Calculated properties

PET-OMat-S+D3(BJ) (machine-learned potential) run on Bi2SeTe2 [R3m], [1-100] axis strained uniaxially by +0.8% finished: volume = 32.1 Å³ per atom
GGA-PBEsol run on CHfNV [I-4m2] finished: formation energy = -1.09 eV per atom
GGA-PBEsol run on Bi2CaMg2 [P-3m1] finished: theoretical smallest direct gap = 0.509 eV
GGA-PBEsol run on Co3Fe2Pt3 [P4mm], +1.6% biaxial strain parallel to (001) finished: strain normal to the (001) plane = -2.007 %
GGA-PBEsol run on 10H-CSi [P3m1], +3.6% biaxial strain parallel to (0001) finished: static dielectric constant = 11.0 [experiment: unstrained CSi (6H, P63mc): static permittivity = 9.7 (298 K)]
GGA-PBEsol run on ilmenite NaSbO3 [R-3], +0.5% biaxial strain in the (0001) plane finished: mean electron effective mass = 0.38 electron masses
LDA run on Pb2HfTiO6 [P4/mmm] finished: volume = 12.7 Å³ per atom
PW91 run on CuZn [R-3m], +0.75% biaxial strain parallel to (0001) finished: density of states within about 0.2 eV of the Fermi level = 0.270 states/eV per atom
PET-MAD-S 1.6 (machine-learned potential) run on SnSiC2 [P3m1] finished: elastic constant C44 = 98.46 GPa
GGA-PBE run on CoNbRu5Ta [Immm], [100] axis strained uniaxially by +1.5% finished: longest distance from Ta to its first shell of neighbours = 2.771 Å, mean transverse strain = -0.426 %
GGA-PBEsol run on MnCo2NiAl4 [Cmmm] finished: formation energy = -0.52 eV per atom
GGA-PBEsol run on Ge2Si [P3m1] finished: bulk modulus = 72 GPa
GGA-PBE run on C11Si [Cm] finished: mean distance from the C site to its 4 nearest neighbours = 1.606 Å
GGA-PBE run on CuFeO4, 2D slab finished: theoretical band gap = 0.00 eV
GGA-PBE run on Nb5Si3 [I4/mcm] finished: formation energy = -0.69 eV per atom [experiment: formation enthalpy = -451.9 kJ/mol, or -0.5855 eV/atom (tetragonal, 298 K)]
PET-OMat-S (machine-learned potential) run on BiGaZn6 [R-3m] finished: elastic constant C11 = 64.40 GPa, elastic constant C12 = 45.07 GPa, elastic constant C13 = 42.22 GPa, elastic constant C33 = 51.80 GPa, elastic constant C44 = -4.89 GPa